First-principles data

[DFT-LDA] ordered ZnS0.25Se0.5Te0.25(11-20) surface (P3m1), 10.0 Å film: theoretical band gap = 1.82 eV